{"formula": "monoclinic aluminum niobate", "case": "N-on-O substitution, Wyck. 4i, x/a = 0.27, y/b = 0, z/c = 0.17", "xc": "HSE06 hybrid DFT", "transition level above valence band (+3/+2) [eV]": 0.40, "transition level below conduction band (+3/+2) [eV]": 4.27, "transition level above valence band (+2/+1) [eV]": 1.32, "transition level below conduction band (+2/+1) [eV]": 3.35, "transition level above valence band (+1/-1) [eV]": 1.85, "transition level below conduction band (+1/-1) [eV]": 2.83}
{"formula": "PdSe₂ (palladium diselenide)", "sg": "P2₁/c", "case": "Se vacancy", "xc": "HSE06 hybrid DFT", "transition level above valence band (0/-1) [eV]": 0.74, "transition level below conduction band (0/-1) [eV]": 0.30}